Calculated properties

## bare Cu(111), Cl atom (bonded to 3 Cu of the surface) of reacted POCl3 (split into Cl2OP (on Cu) and Cl (on Cu)), coverage 1.14 per nm²
r2SCAN on r2SCAN+rVV10 geometries results
remark: other products may be lower
ground-state q_Bader(Cl): -0.53 e
net Bader charge of the core-ionized chlorine atom, core-hole charge included: -0.02 e
adsorbate Bader electron gain in the core-hole state (overstates charge transfer): 0.55

## Si(100)-p(2×2) (clean, buckled dimers), N atom (in C4H13N2Si; bonded to 2 C and Si, and to Si of the surface) of reacted SiH(NMe2)3 (split into C4H13N2Si (on Si) and C2H6N (on Si)), adsorbed at an areal density of 0.85/nm²
PBEsol ΔSCF on r2SCAN+rVV10 geometries results
remark: not checked against measurements; other products may be lower
chemical shift ΔEb of the N 1s core level relative to N with 2 C and one Si as bonded neighbours in an isolated HSi(NMe2)3 molecule: 1.30 eV